Computed values

Task: estimate the GGA-PBE result for the (100) surface plane of orthorhombic OsB₂ (4.3 Å thin film).
Answer: electron work function 5.0 eV

Q: What does GGA-PBEsol give for the (100) surface of Mn2Sb [P4/nmm] (3.9 Å film) (remark: not the ground state)?
A: The electron work function is 4.2 eV.

Task: estimate the PBEsol+D3(BJ) result for a sheet of In4TeSe2S [Pm] (1 layer).
Answer: energy of cleavage 0.5 J/m2

Task: estimate the MACE-MPA-0 (machine-learned potential) result for the (010) surface plane of orthorhombic CoCuSi₂ [Pmc2₁] (11.3 Å thin film).
Answer: E_surf 1.4 J/m2

Q: What does GGA-PBEsol give for a neutral Cu vacancy in CuZn2InSe4 [I-42m] (32-atom cell)?
A: The average outward relaxation of the first-neighbor shell around the defect is -0.123 Å and the maximum atomic displacement in the host lattice is 0.123 Å.

Q: What does LAK give for rhombohedral ScInAl₂N₄ [R3̄m]?
A: The computed direct band gap is 3.066 eV.

Task: estimate the r²SCAN result for the (010) surface plane of monoclinic ordered Ga₀.₅Al₀.₅Sb [Cm] (8.4 Å thin film).
Answer: electron work function 4.6 eV

Task: estimate the LDA result for the neutral Pb vacancy (6-fold site) in monoclinic Pb₃ZrTi₂O₉ [Pm] (30 atoms per supercell, pure elements as reference) (remark: doubtful: it includes the strain energy of another functional's geometry).
Answer: defect formation enthalpy ΔHf 4.2 eV

Q: What does GGA-PBE give for a 2D slab of BiSb₃Se₆ (remark: doubtful: it includes the strain energy of another functional's geometry)?
A: The formation energy is -0.3 eV/atom.

Q: What does GGA-PBEsol give for the (112̄0) surface plane of rhombohedral Ga₂Al₃P₂As₃ [R3m] (5.9 Å thin film)?
A: The average nearest-neighbor distance ⟨dNN⟩ is 2.393 Å, the film thickness measured between the outermost atomic centers is 4.512 Å and the closest atom–atom distance is 2.323 Å.

Task: estimate the GGA-PBE result for a 2D slab of orthorhombic ZrTiN₂Cl₂ [Pmm2] (1L) (remark: doubtful).
Answer: E_vac − E_CBM 5.4 eV

Task: estimate the SevenNet-0 (machine-learned potential) result for monoclinic ScGaTa₂O₈ [Cm].
Answer: modulus of rigidity (Hill average) 39.03 GPa, aggregate Young's modulus Y (VRH) 104.5 GPa, max. Γ phonon freq. (computed cell) 949.0 cm⁻¹, Hill-averaged Poisson ratio 0.338, longitudinal sound velocity vl (polycrystalline) 5.007 km/s and vt (polycrystal) 2.475 km/s

Task: estimate the GGA-PBE result for the (112̄0) surface plane of α-GeTe (4.2 Å thin film).
Answer: average nearest-neighbor distance ⟨dNN⟩ 2.797 Å, film thickness measured between the outermost atomic centers 2.189 Å and closest atom–atom distance 2.797 Å

Task: estimate the GGA-PBE result for a neutral C vacancy (next to 3 Si and 1 Ti) in TiSiC2 [P3m1] (36-atom cell, from the pure elements) (remark: doubtful: it includes the strain energy of another functional's geometry).
Answer: defect formation enthalpy ΔHf 2.4 eV

Q: What does optB88-vdW give for neutral Cu in an interstitial position in orthorhombic PdSe₂ (24-atom supercell, Se-rich conditions) (remark: doubtful: it includes the strain energy of another functional's geometry)?
A: The defect formation enthalpy ΔHf is 1.0 eV.

Task: estimate the HSE result for Ga replacing Sn (next to 3 S and 3 Se) in a sheet of Sn₃S₂Se₄ (on 1 of 9 sublattice sites) (remark: doubtful).
Answer: ionization potential (IP) 6.4 eV

Q: What does GGA-PBEsol give for cubic Ba₂PrSbO₆ [Fm3̄m]?
A: The net magnetic moment μ is 0.2 μB/atom.

Task: estimate the GGA-PBEsol result for a neutral Al-on-P antisite defect (site 2 of 2) in orthorhombic Al₆P₂AsSb₃ [Pmm2] (24 atoms/cell) (remark: doubtful: the moment doesn't fit the electron count, so bands are partly filled on this k-mesh).
Answer: total magnetization of the cell 0.502 μB and maximum local spin moment 0.072 μB

Q: What does PET-OMAD-S (machine-learned potential) give for the (101̄0) surface plane of trigonal Mg₂SnZn₃S₃Se₃ [P31m] (18.1 Å thin film)?
A: The E_surf is 0.3 J/m2.

Task: estimate the LDA result for orthorhombic TaRe [Cmmm].
Answer: electronic density of states near the Fermi level (within about 0.4 eV) 0.536 states/eV per atom

Q: What does SevenNet-0 (machine-learned potential) give for the (112̄0) surface plane of rhombohedral PdFe [R3̄m] (5.4 Å thin film)?
A: The E_surf is 2.1 J/m2.

Task: estimate the GGA-PBEsol result for the neutral La vacancy in hexagonal LaCl₃ [P6₃/m] (24-atom supercell, La-rich conditions).
Answer: defect formation enthalpy ΔHf 12.9 eV

Q: What does PBE+D3(BJ) give for the neutral As vacancy in rhombohedral Mg₂AsI [R3m] (28 atoms per supercell, pure elements as reference) (remark: doubtful: it includes the strain energy of another functional's geometry)?
A: The defect formation enthalpy ΔHf is 2.7 eV.

Q: What does HSE03 give for a 2D slab of trigonal MoSSe [P3̄m1] (1L) (remark: doubtful)?
A: The E_vac − E_CBM is 3.5 eV.

Task: estimate the GGA-PBEsol result for a (001)-oriented slab of Li₂AgSn₂ (~10 Å thick, indexed on the ordered crystal's axes, outermost Li replaced by Zn).
Answer: electron work function 4.5 eV

Task: estimate the PBE+D3(BJ) result for W3ReS6Se2 [Cm].
Answer: volume 18 Å3/atom

Task: estimate the GGA-PBE result for In substituting for Al (site 1 of 2) in D022 VAl3 [I4/mmm] (1 in 27).
Answer: electronic density of states near the Fermi level (within about 0.4 eV) 0.304 states/eV per atom

Q: What does LDA give for a (001)-oriented slab of SrS (~9 Å thick, outermost Sr replaced by Ba)?
A: The E_vac − E_CBM is 2.0 eV.

Task: estimate the LDA result for a neutral Cr-on-Au antisite defect in monoclinic AuCrO₂ [C2/m] (32 atoms/cell).
Answer: total magnetization of the cell 5 μB

Q: What does GGA-PBE give for Ge replacing Ga in rhombohedral InGaPSb [R3m] (on 1 of 7 sublattice sites)?
A: The electronic density of states near the Fermi level (within about 0.4 eV) is 0.181 states/eV per atom.

Task: estimate the PBE+D3(BJ) result for a sheet of InGaSeTe [R3m] (2 layers) (remark: doubtful).
Answer: E_vac − E_CBM 4.5 eV

Q: What does GGA-PBEsol give for neutral interstitial Ag in silver subfluoride (Ag₂F) [P3̄m1] (27-atom supercell, Ag-rich conditions)?
A: The defect formation enthalpy ΔHf is 2.9 eV.